Within PBE0-D3(BJ), gaseous HfI (remark: spin-orbit coupling is treated only roughly) is found to have a Hf-L bond length (L bound through I) of 2.677 angstrom, an IAO charge on the central Hf of 0.28 e and a QTAIM atomic charge q(Hf) at the central atom of 0.57 e. the gas-phase reaction HfI4 + cyclo[OSiH2OSiH2OSiH2] → Hf(OSiH2OSiH2OSiH2I)I3 (second reactant: a molecular model of a siloxane ring of three Si; surface modeled: silica) was studied in ωB97X-D3(BJ), where its first reactant's reacting Hf–I bond length equals 2.64 angstrom, its MBO of the reacting Hf–I bond in reactant 1 equals 1.26, its q$_{Hirshfeld}$(Hf) in the first reactant equals 0.39 e, its length of the silicon–oxygen bond that reacts in the second reactant equals 1.64 angstrom, its MBO(Si–O) for the reacting bond in the second reactant equals 1.11 and its Hirshfeld partial charge on Si at the reaction site of the second reactant equals 0.51 e.